{"formula": "boron nitride", "case": "carbon at the nitrogen position (C_{N}) in a sheet, on 1 of 16 sublattice sites", "xc": "SevenNet-0+D3(BJ) (machine-learned potential)", "substitution energy [eV]": 4.13}
{"formula": "Nb2TiMoN4", "sg": "P-3m1, trigonal", "case": "manganese at the titanium position (Mn_{Ti}), on 1 of 4 sublattice sites", "xc": "PET-OMat-S (machine-learned potential)", "substitution energy [eV]": 2.35}
{"formula": "hexagonal nickel(II) selenide", "case": "iron at the nickel position (Fe_{Ni}), on 1 of 16 sublattice sites", "xc": "MACE-MPA-0 (machine-learned potential)", "substitution energy [eV]": 0.26}
{"formula": "silver sulphide", "sg": "Cmcm, orthorhombic", "case": "nitrogen at the sulfur position (N_{S}), doped at 1 in 8, biaxially strained by -2.4% in the (001) plane", "xc": "GGA-PBEsol", "substitution energy [eV]": 2.85}
{"formula": "In2NAs", "sg": "P3m1, trigonal", "case": "oxygen at the nitrogen position (O_{N}), on 1 of 9 sublattice sites", "xc": "PBE+D3", "remark": "doubtful: it includes the strain energy of another functional's geometry", "substitution energy [eV]": -2.40}
{"formula": "ZnN2H4Se", "sg": "P2_1, monoclinic", "case": "copper at the zinc position (Cu_{Zn}), on 1 of 4 sublattice sites", "xc": "WC", "remark": "doubtful: it includes the strain energy of another functional's geometry", "substitution energy [eV]": 1.79}
{"formula": "Chevrel-phase lanthanum molybdenum sulfide", "case": "selenium at the sulfur position (Se_{S}) (4-fold site), on 1 of 16 sublattice sites", "xc": "GGA-PBE", "substitution energy [eV]": 0.40}
{"formula": "Ge2Si3", "sg": "P-1", "case": "As substituting for Ge (next to 2 Ge and 2 Si), 1 in 16", "xc": "LDA", "remark": "doubtful: it includes the strain energy of another functional's geometry", "substitution energy [eV]": 0.47}
{"formula": "TaRu3", "sg": "Pm-3m, cubic", "case": "gold at the ruthenium position (Au_{Ru}), on 1 of 24 sublattice sites", "xc": "SevenNet-0 (machine-learned potential)", "substitution energy [eV]": 0.69}
{"formula": "GeSi2N4", "sg": "Pm, monoclinic", "case": "tin at the silicon position (Sn_{Si}) (site 4 of 4), on 1 of 8 sublattice sites", "xc": "GGA-PBEsol", "remark": "doubtful: it includes the strain energy of another functional's geometry", "substitution energy [eV]": 3.68}
{"formula": "Li3Au", "sg": "Fm-3m, cubic", "case": "gallium at the lithium position (Ga_{Li}) (next to 8 Li), on 1 of 24 sublattice sites", "xc": "r²SCAN", "remark": "doubtful: it includes the strain energy of another functional's geometry", "substitution energy [eV]": -0.16}
{"formula": "ordered LuTa0.5Nb0.5O4", "sg": "P2, monoclinic", "case": "nitrogen at the oxygen position (N_{O}) (site 2 of 4), on 1 of 16 sublattice sites", "xc": "GGA-PBE", "substitution energy [eV]": 5.20}
{"formula": "K2PtS2", "sg": "C2/m, monoclinic", "case": "iron at the platinum position (Fe_{Pt}), on 1 of 7 sublattice sites", "xc": "PET-OMat-S (machine-learned potential)", "substitution energy [eV]": 0.95}
{"formula": "tin(IV) nitride", "sg": "P31c, trigonal", "case": "carbon at the nitrogen position (C_{N}) (site 4 of 4), on 1 of 16 sublattice sites", "xc": "GGA-PBEsol", "substitution energy [eV]": 3.04}
{"formula": "GeSi5N8", "sg": "I-4", "case": "S substituting for N (next to 1 Ge and 2 Si), 1 in 16", "xc": "GGA-PBEsol", "remark": "doubtful", "substitution energy [eV]": 4.47}
{"formula": "ordered Ga0.5Al0.5P0.375As0.625", "sg": "Pm, monoclinic", "case": "germanium at the phosphorus position (Ge_{P}) (next to 2 Al and 2 Ga), on 1 of 6 sublattice sites", "xc": "PBE+D3", "remark": "doubtful: it includes the strain energy of another functional's geometry", "substitution energy [eV]": 1.74}
{"formula": "ordered Si1.5Ge0.5C", "sg": "Pmm2, orthorhombic", "case": "boron at the silicon position (B_{Si}) (site 2 of 4), on 1 of 12 sublattice sites", "xc": "PET-OMAD-S (machine-learned potential)", "substitution energy [eV]": 0.12}
{"formula": "TaWN2", "sg": "Pmm2", "case": "Ti substituting for Ta, 1 in 8", "xc": "r²SCAN", "remark": "doubtful: it includes the strain energy of another functional's geometry", "substitution energy [eV]": -2.04}
{"formula": "Te2GeO6", "sg": "P2_1/c, monoclinic", "case": "phosphorus at the oxygen position (P_{O}) (site 2 of 3), on 1 of 24 sublattice sites", "xc": "GGA-PBEsol", "substitution energy [eV]": 4.75}
{"formula": "AgNiAl", "sg": "I4mm, tetragonal", "case": "zinc at the nickel position (Zn_{Ni}), on 1 of 9 sublattice sites", "xc": "r²SCAN", "remark": "doubtful: it includes the strain energy of another functional's geometry", "substitution energy [eV]": 0.60}
{"formula": "CoNiSi4", "sg": "R-3m", "case": "Ir substituting for Ni, 1 in 4", "xc": "LDA", "remark": "doubtful: it includes the strain energy of another functional's geometry", "substitution energy [eV]": 0.16}
{"formula": "ordered W0.5Mo0.5SSe", "sg": "P-6m2, hexagonal", "case": "phosphorus at the sulfur position (P_{S}), on 1 of 8 sublattice sites", "xc": "MACE-MPA-0+D3(BJ) (machine-learned potential)", "substitution energy [eV]": 1.55}
{"formula": "Ga3Te4", "sg": "I4_1/amd, tetragonal", "case": "tin at the gallium position (Sn_{Ga}) (6-fold site), on 1 of 12 sublattice sites", "xc": "GGA-PBEsol", "substitution energy [eV]": 0.11}
{"formula": "zinc metasilicate", "sg": "R32, rhombohedral", "case": "aluminum at the silicon position (Al_{Si}), on 1 of 8 sublattice sites", "xc": "GGA-PBEsol", "substitution energy [eV]": 0.55}